Calculated properties

At the harmonic transition-state theory on optB88-vdW//rev-vdW-DF2 level, the decomposition of adsorbed SiI3N(C(CH3)(NCH3))(CH3) to adsorbed SiI2N(C(CH3)(NCH3))(CH3) and an adsorbed iodine atom on the silicon-terminated (111) surface of NiSi2 (remark: the same calculation in rev-vdW-DF2 missed its lab check on barriers) shows a common logarithm of the rate constant of the back reaction in s⁻¹ per site, at 300 °C and unit coverages of -1.0 and a log₁₀ of the surface reaction probability per collision from the gas phase at 300 °C of -0.8.
According to harmonic transition-state theory on optB88-vdW//rev-vdW-DF2, the reaction Al(EtCp)I* → Al(EtCp)* + I* on Al/Ni-terminated NiAl(110) (remark: the same calculation in rev-vdW-DF2 missed its lab check on barriers; no saddle was found on the path) has a common logarithm of the rate constant of the back reaction in s⁻¹ per site, at 300 °C and unit coverages of 9.8.
According to harmonic transition-state theory on rev-vdW-DF2, CH2CCHC(ads) → CH2C(ads) + CHC(ads) on PtSi(011) with Si termination, axes b < a < c (remark: this method missed its lab check on barriers; the surface itself rearranges) has a common logarithm of the rate constant of the back reaction in s⁻¹ per site, at 300 °C and unit coverages of 5.6.
At the harmonic transition-state theory on r2SCAN+rVV10//rev-vdW-DF2 level, the elementary step CCCCC* → CCC* + C2* on CoAl(110) with mixed Al/Co termination (remark: the same calculation in rev-vdW-DF2 missed its lab check on barriers; the program warned about an electronic state; the energy of spin polarization is rev-vdW-DF2's; the slab's lower magnetic state isn't used) shows a common logarithm of the rate constant of the back reaction in s⁻¹ per site, at 300 °C and unit coverages of 1.6.
At the harmonic transition-state theory on RPBE//rev-vdW-DF2 level, the reaction Ru(Me-amd)(CO)* → Ru(Me-amd)* + CO* on Ru(10-11) (Me-amd: N,N'-dimethylacetamidinate) shows a common logarithm of the rate constant of the back reaction in s⁻¹ per site, at 300 °C and unit coverages of 8.0.
According to harmonic transition-state theory on RPBE//rev-vdW-DF2, *SiIN(CH3)2 → *SiN(CH3)2 + *I on TaSi2(10-12) (Si-terminated) (remark: the surface itself rearranges) has a common logarithm of the rate constant of the back reaction in s⁻¹ per site, at 300 °C and unit coverages of 6.4.
According to harmonic transition-state theory on optB88-vdW//rev-vdW-DF2, the elementary step *Al(C2H5) + *H → *Al + *C2H6 on the Al-terminated (110) surface of Al3Ta (remark: the same calculation in rev-vdW-DF2 missed its lab check on barriers) has a common logarithm of the rate constant of the back reaction in s⁻¹ per site, at 300 °C and unit coverages of -4.5.
According to harmonic transition-state theory on RPBE//rev-vdW-DF2, CH3CH2C(O)CHCHCHCH(a) → CH3CHC(O)CHCHCHCH(a) + H(a) on the Ni(111) facet (remark: close to its periodic image, so may depend on the cell's size) has a common logarithm of the rate constant of the back reaction in s⁻¹ per site, at 300 °C and unit coverages of 8.7.